DFT results

BaSn3O4 (space group P-62c), at 300 K by r²SCAN → percentage ratio of third-order to harmonic forces under classical thermal sampling 18, % of heat-carrying phonon scattering from 4ph processes 6, percentage contribution of tunneling to thermal conductivity 5
tetragonal RhSnSbO6 (space group P4_2nm), T = 600 K by r²SCAN → percentage ratio of third-order to harmonic forces under classical thermal sampling 19, % of heat-carrying phonon scattering from 4ph processes 10, percentage contribution of tunneling to thermal conductivity 4